Zr2ReIn (P4/mmm); r²SCAN; mass that the first step takes up as H2: 0.04 %
ScZr9Al2 (P4/mmm, no. 123); r²SCAN; mass that the first step takes up as H2: 0.14 %
Y4Mg3Tl (R-3m, no. 166); r²SCAN; mass that the first step takes up as H2: 0.32 %
Nb3Si2 (P4/mbm); r²SCAN; mass that the first step takes up as H2: 0.40 %
Sc6Ni2Si (P-62m, no. 189); r²SCAN; mass that the first step takes up as H2: 0.16 %
Zr6ZnSn (Pm-3, no. 200); r²SCAN; mass that the first step takes up as H2: 0.51 %